We ran DFT (PBEsol) on a Si dopant on an In site (Si_In) in InAl5N5As [No. 156] (1 out of 4) and found that its density of states within about 0.4 eV of the Fermi level is 0.097 states/eV per atom. When Cs2TaBr4I2 [I4/mmm] is calculated with DFT (LDA), the density of states within about 0.4 eV of the Fermi level is 0.680 states/eV per atom. We ran BEEF-vdW on Nb2VW [No. 123] (remark: not the ground state; doubtful) and found that its density of states within about 0.4 eV of the Fermi level is 1.254 states/eV per atom. We ran r2SCAN+D3(BJ) on WMo2ReSe8 [Pm] and found that its density of states within about 0.4 eV of the Fermi level is 0.449 states/eV per atom.